Task: estimate the EAM (force field) result for WPd3Cu2 in P4/mmm (remark: doubtful: it relaxed to a cell whose proportions differ from the given one's by over 8%).
Answer: V/N 15 A^3/atom

Q: What does r²SCAN give for ZrTiB4 in P6/mmm?
A: The a is 3.095 Å, the unit cell dimension c is 6.791 Å, the volumetric mass density is 5.373 g/cm³ and the mean NN distance is 2.014 Å.

Q: What does vdW-DF2 give for CdSc2SeTe3 in P1?
A: The E_f is -1.0 eV atom⁻¹.

Q: What does LDA give for Al5N2AsSb2 in R3m (remark: doubtful: it includes the strain energy of another functional's geometry)?
A: The E_f is -0.3 eV atom⁻¹.